[HSEsol] triclinic Mg5Cd3InSe9 in P1: formation energy per atom = -1.0 eV per atom
[r2SCAN] monoclinic Ir2Ga in P2/m, (0 0 1) facet: E_vac − E_F = 4.9 eV
[r2SCAN+rVV10] hexagonal KNi4Sc16Ge4Te16 in P-6m2: formation energy per atom = -1.2 eV per atom
[r2SCAN+rVV10] triclinic Sb16S3F42 in P1: formation energy per atom = -2.3 eV per atom
[r2SCAN] Ti7Ta5Pd16 in P4/mmm: mass per unit volume = 11.10 g/cm3, formation energy with respect to competing phases = 22 meV per atom, energy of cohesion = 5.46 eV per atom, D(E_F) = 0.59 per eV per atom
[r2SCAN+rVV10] orthorhombic Ba2CaGa2N4 in Pnna: net magnetization = 0.0 μB per atom
[HSE06] orthorhombic CdIn2SiP4 in Pmn2_1: calculated minimum direct band gap = 2.14 eV, mass per unit volume = 4.37 g/cm3
[r2SCAN, against HSE06's band edges] monoclinic Ca3P2 in C2/m, sodium incorporated on the calcium sublattice: donor ionization energy = 2.20 eV, acceptor ionisation energy (E_A − E_V) = 0.51 eV, deepest defect level measured from the nearest band edge = 0.51 eV, photon energy at the acceptor emission maximum = 1.49 eV, classical capture barrier = 1.25 eV
[r2SCAN+rVV10] tetragonal Na7TlCl8 in P4/mmm: mass per unit volume = 2.88 g/cm3, formation energy with respect to competing phases = 41 meV per atom, energy of cohesion = 3.29 eV per atom
[r2SCAN+rVV10] triclinic NbReO6 in P-1: mass per unit volume = 6.33 g/cm3, formation energy with respect to competing phases = 72 meV per atom, energy of cohesion = 6.13 eV per atom
[r2SCAN] LiAuAl in F-43m: net magnetization = 0.0 μB per atom
[HSE06] monoclinic MnSn2O5 in Cc: formation energy per atom = -1.7 eV per atom